Q: What does r²SCAN+rVV10 give for the reaction Si(OH)(OtBu)3 → C12H27O4Si* + H* (by O-H scission; Si(OH)(OtBu)3 = tris(tert-butoxy)(hydroxy)silane) on bare Mo(110) (1.12 nm² cell) (remark: crowded by its periodic images)?
A: The atoms-in-molecules (AIM) charge of the reacting O atom at the transition state is -1.46 e and the atoms-in-molecules (AIM) charge of the reacting H atom at the transition state is 0.28 e.